Computed values

With r²SCAN, we obtain for La2ZrIr4Ge3 in P-4m2, no. 115 an unscreened free-carrier plasma energy ħω_p of 3.02 eV, a lowest of the three principal unscreened plasma energies of 2.32 eV, a lowest plasmon energy ħω_pl of 15.32 eV, an αs (opaque sample) of 52 %, a VLT (10 nm film) of 28 % and a width of the photon-energy range with hyperbolic dispersion of 0.00 eV.

With r²SCAN, we obtain for Mg2IrAl in P63/mmc, no. 194 an unscreened free-carrier plasma energy ħω_p of 5.17 eV, a lowest of the three principal unscreened plasma energies of 4.18 eV, a lowest plasmon energy ħω_pl of 4.17 eV, a width of the transparent region above the plasmon frequency of 0.00 eV, an αs (opaque sample) of 41 % and a VLT (10 nm film) of 30 %.